First-principles data

According to optB88-vdW, WC-type NbN (under biaxial strain of +1% in the (0001) plane) (remark: without LO-TO splitting) has a highest-frequency Γ mode without LO–TO splitting of 522 cm-1. According to PBE, LiGaAsCl (space group I2₁2₁2₁, No. 24) (under biaxial strain of +1% in the (010) plane) (remark: doubtful) has a lowest optical-branch frequency at the BZ center (negative for an imaginary mode) of 54.23 cm-1. According to PET-OMat-S (machine-learned potential), Cu₂V₂O₇ (space group C2/m, No. 12) has a G_Hill of 17.55 GPa, a modulus of elasticity (Hill average) of 44.58 GPa, a ν_VRH of 0.270, a polycrystalline longitudinal elastic wave velocity v_l of 4.027 km s⁻¹, a transverse sound velocity v_t of the polycrystalline aggregate of 2.259 km s⁻¹ and a Debye temperature Θ_D from the average sound velocity of 303.7 K. At the PBEsol level, Ga₂ScAlN₄ (space group R3m, No. 160) shows a reciprocal of the direction-averaged inverse hole effective mass of 0.680 mₑ. According to SevenNet-0+D3(BJ) (machine-learned potential), Ga₄TeSe₂S (space group P3m1, No. 156) has a cell volume per atom of 25.0 Å3/atom. At the r²SCAN level, CdIn2GeO6 (space group P-6m2) (at 5 GPa) shows a lattice parameter along the a axis of 3.473 Å, a length of lattice vector c of 12.12 Å, a D_calc of 6.695 g/cm^3, a mean distance to the closest neighbouring atom of 1.977 Å, a d_min(Cd–first shell) of 2.005 Å and a maximum distance from Cd to its first-shell neighbors of 2.005 Å. According to PET-OMat-S (machine-learned potential), In₂Ga₃As₂Sb₃ (space group Cm, No. 8) has a cell volume per atom of 29.8 Å3/atom. At the LDA level, VNiCu (space group Imm2, No. 44) (under uniaxial strain of -1.5% in the [001] direction) shows a cell volume per atom of 10.9 Å3/atom. At the r²SCAN level, CdTe (space group I4/mmm) shows a D_calc of 7.074 g/cm^3, a mean distance to the closest neighbouring atom of 3.040 Å, a lattice parameter along the a axis of 4.299 Å, a length of lattice vector c of 6.097 Å and a min. NN distance for Cd of 3.040 Å. Experiment gives CdTe (F-43m) a density of 5.86 g/cm³ (300 K). According to MACE-MPA-0 (machine-learned potential), Zr₂TiVSi₈ (space group P2, No. 3) has a K_0 of 149 GPa. According to HSE06, orthorhombic perovskite BaTiO₃ has a calculated minimum direct band gap of 4.413 eV. In experiments on BaTiO3 (tetragonal, P4mm), the smallest direct gap is 3.13 eV (single crystal, 298 K, from k^2 extrapolation, optical absorption edge). At the PBEsol level, NaNO₂ (space group Imm2, No. 44) (under uniaxial strain of -0.8% in the [010] direction) shows a conduction-band effective mass of 2.80 mₑ. At the PBEsol level, Pb₃SSe₂ (space group P-3m1, No. 164) shows a heat of formation of -0.54 eV atom⁻¹. According to HSEsol, HfSiO₄ (space group P-6m2, No. 187) (+2% equibiaxial strain in (10-10), other strain components zero) has a calculated minimum direct band gap of 6.287 eV. At the LDA level, CaCO₃ (space group Pnma, No. 62) (under biaxial strain of +2% in the (010) plane) shows a calculated E_gap of 4.53 eV. According to r2SCAN+rVV10, half-Heusler YNiBi (space group F-43m, No. 216) (under biaxial strain of +1.5% in the (001) plane) (remark: without LO-TO splitting) has a highest-frequency Γ mode without LO–TO splitting of 182 cm-1.